Simulation summary

## tungsten aluminum oxide WAlO4 (space group C2/m), W-site Sc, 1 in 6
hybrid DFT (HSE06) results
theoretical HOMO-LUMO energy gap ΔEHL: 1.574 eV
M_tot per cell: 1 μB
highest spin magnetic moment among all atomic sites: 0.300 μB